* amorphous HfO<sub>2</sub> film on amorphous InGaZn<sub>4</sub>O<sub>7</sub>, O vacancy with added 2 H (charge +4; 1.0 Å into the amorphous InGaZn4O7 from the interface; nearest its centre are In at 2.1 Å, H at 2.1 Å and O at 2.3 Å) in a stack: PBEsol on HSE06 geometries (remark: atoms' shifts narrowly missed their lab check; one small model of the interface; includes a wider rearrangement of the stack; the passivant doesn't stay bonded at the defect) initial-state contribution to the defect-induced Hf 4f binding-energy shift of an atom 2.9 Å from the defect's center 0.05 eV, initial-state contribution to the defect-induced Zn 2p binding-energy shift of an atom 3.0 Å from the defect's center 1.64 eV, initial-state contribution to the defect-induced O 1s binding-energy shift of an atom 3.0 Å from the defect's center 0.63 eV, initial-state contribution to the defect-induced O 1s binding-energy shift of an atom 3.1 Å from the defect's center 0.50 eV, change in O 1s binding energy on introducing the defect (initial-state model, single atom, lower in value of 2 kinds of site 3.2 Å from the defect centre) 0.52 eV, initial-state O 1s core-electron binding energy shift (ΔCEBE) induced by the defect on one atom lying 3.2 Å from its centre, the higher in value of 2 classes at that radius 1.08 eV
* monoclinic HfO<sub>2</sub>(010) slab contacted on both sides by TiN(001), Si on Ti's site (0.5 Å outside the electrode's outer plane; nearest its centre are Si at 0.0 Å, O at 1.7 Å and N at 1.8 Å) in a stack: PBEsol on r²SCAN geometries (remark: atoms' shifts narrowly missed their lab check; one small model of the interface; the stack has a lower, rebuilt form) initial-state contribution to the defect-induced Hf 4f binding-energy shift of an atom 3.3 Å from the defect's center 0.24 eV, initial-state contribution to the defect-induced Hf 4f binding-energy shift of an atom 3.4 Å from the defect's center 0.12 eV